Computed values

GeAsSe [Pnna], potassium in an interstitial position, with the pure elements as reservoirs | r²SCAN+rVV10 with HSE06 band edges (remark: a lower state may be missing; not converged with the cell's size; not checked against measurements) | formation energy with the Fermi level at midgap -1.00 eV | preferred defect charge q with the electron chemical potential at mid-gap 1 e
MgZnO2 [Pmc21], silicon in an interstitial position, an ordered alloy, with the pure elements as reservoirs | r²SCAN with HSE06 band edges (remark: a lower state may be missing; an unsure finite-size correction; not checked against measurements) | formation energy with the Fermi level at midgap -0.62 eV | preferred defect charge q with the electron chemical potential at mid-gap 4 e